DFT results

Formula & System & Functional & Remark & Number of itinerant carriers in the host bands per dopant \\
\hline
heavily doped InP (F-43m) with 1.56% substitution of In by C ([C] = 3.1×10²⁰ cm⁻³) & periodic array of neutral dopants, at the undoped r2SCAN+rVV10 lattice, site symmetry 3m, no spin-orbit coupling & TASK on r²SCAN geometries & not checked against measurements; another form is close in energy, and other methods may prefer it; one dopant per cell can't show mixed charge states & 0.00 \\